a Ge dangling bond (backed by two Si and one Ge) with added O near the interface of SiO2 on relaxed Si0.5Ge0.5(001), 0.9 Å into the Si0.5Ge0.5 from interface 1 by TASK (remark: one site in one model; one charge is only metastable; a lower structure may be missing; the passivant also bonds to other atoms; its rebonding leaves an atom further out short of a bond; the same calculation in HSE06 missed its lab check) → trap energy ET − EV for the +1/0 transition, with respect to the Si0.5Ge0.5 valence band -0.24 eV